DFT results

crystal  space group  system  method  EA [eV]
tetradymite (Bi2Te2S)  R-3m  (0001) surface, ending in Te over Bi, from the bulk band edges  HSE06 hybrid DFT  4.56
BaIn2Se4 (001)  Fddd, #70  terminated by a half layer of Ba, with Se beneath, from the bulk band edges  r2SCAN+rVV10  2.26